1. scheelite HfGeO$_4$, gap: HSE06, wavelength: 589, thickness: 500: r²SCAN+rVV10 calculated Kane energy of the transition across the least direct gap 0.05 eV
2. tetragonal WMgSr$_2$O$_6$, gap: own, wavelength: 532, thickness: 500: DFT-r2SCAN calculated Kane energy of the transition across the least direct gap 0.00 eV
3. Rb3Nb(O2)4 (I-42m), gap: HSE06, wavelength: 589, thickness: 500: DFT-r2SCAN calculated Kane energy of the transition across the least direct gap 0.07 eV
4. tetragonal Ga$_2$GeTe (I-42d, no. 122), gap: G0W0, wavelength: 248, thickness: 500: r²SCAN+rVV10 calculated Kane energy of the transition across the least direct gap 11.50 eV